We ran r²SCAN on Zr6IrSe2 [P-62m] (remark: doubtful: the k-mesh, or the interpolation on it, may be too coarse) and found that its density of states within about 0.2 eV of the Fermi level is 0.503 states/eV per atom.